[transition-state theory on RPBE//r2SCAN+rVV10] Si(100)(2×1) with two F atoms per dimer (one on each Si), etch step F2(g) → F (on a further Si and a further Si) + F (on the site's neighbour Si), with the surface's Si-Si parted (the first reaction of F2 near the Si-Si dimer bond of (*O)2(*SiF)SiF; O inserted in two of its back bonds), 1.18 nm² cell (remark: r2SCAN+rVV10 missed its lab check on barriers; another bond may react more easily): log10 of the rate of crossing the barrier in s⁻¹ (from the gas at 1 Torr, per free site, 25 °C) = -1.7, log10 of the rate of crossing the barrier in s⁻¹ (from the gas at 1 Torr, per free site, 250 °C) = 0.5, log10 of the rate of crossing the barrier in s⁻¹ (from the gas at 1 Torr, per free site, 600 °C) = 1.9